Calculated properties

Within DFT-HSE06, O vacancy in the vicinity of the a-Al₂O₃/a-HfO₂ interface (4.1 Å into the amorphous Al2O3 from interface 1, at a site bonded to 3 Al) (remark: one site in one model; a metastable level; a nearby site is lower; a lower state of another sort isn't counted; not converged with the cell's size; a lower structure may be missing; this method missed its lab check; includes rebonding) is found to have a vertical CTL (+1 → +2) referenced to the VBM of a-HfO₂ of 2.48 eV, an E_rel (q: +1 → +2, after the vertical transition) of 1.68 eV and a configuration-coordinate difference ΔQ between the +2 and +1 charge states of 22.0 amu^½ Å.